DFT results

When Bi substituting for Sb in AuSb in Pnma (1 in 16) is calculated with SevenNet-l3i5 (machine-learned potential), the substitution energy E_sub is 0.0 eV.
We ran hybrid DFT (HSE06) on the Zn_Sn defect in U2Ru2Sn in P4/mbm (1/6 substitution) (remark: doubtful: it includes the strain energy of another functional's geometry) and found that its substitution energy E_sub is 0.8 eV.
When the Cd_In defect in ordered Mg2.5Zn0.5In in C2/m (1/8 substitution) is calculated with PET-OMat-S (machine-learned potential), the substitution energy E_sub is 0.0 eV.
When In substituting for Al in Sr2Pd4Zn3Al in P-4m2 (1 in 4) is calculated with DFT (r2SCAN), the substitution energy E_sub is 0.2 eV.